crystal; space group; method; remark; result
Au2AgIn; C2/m; SevenNet-0 (machine-learned potential); -; E_form -0.14 eV/atom
tetragonal HfTa₂Mo₃C₆; No. 123; DFT-PBEsol; without LO-TO splitting; top zone-centre optical mode 682 cm-1